First-principles data

## Cu2PbSiO6 (R3)
DFT (PBEsol) results
ρ_calc: 7.374 g cm⁻³
mean nearest-neighbor separation: 1.892 Å
lattice parameter a: 5.180 Å
lattice constant c: 13.32 Å
average of the 6 shortest interatomic distances from the Pb site: 2.204 Å